Calculated properties

1. 4H-SiC, P-for-C substitution, polytype 4H, cubic (k) C lattice site, charge state q = +1: r2SCAN P–Si interatomic distance (4 closest Si neighbours) 2.14 Å, P–Si stretching force constant for the 4 nearest Si neighbors 14.3 eV/Å²
2. zincblende Ge$_{0.5}$Si$_{0.5}$, interstitial P atom, ordered cell, defect charge +1: PBEsol (remark: from a small supercell, whose images affect the defect strongly) P–Si interatomic distance (3 closest Si neighbours) 2.36 Å, P–Ge interatomic distance (3 closest Ge neighbours) 2.51 Å
3. β-Si$_{3}$N$_{4}$, P-for-N substitution, 6h N site, charge +1, 1 unpaired electron: HSE06 (remark: its small supercell probably lowers the symmetry) P–Si interatomic distance (2 closest Si neighbours) 2.10 Å, P–Si stretching force constant for the 2 nearest Si neighbors 17.7 eV/Å², distance between P and its 3rd closest Si neighbor 2.16 Å, P–Si bond-stretching force constant k (3rd closest Si atom) 12.0 eV/Å²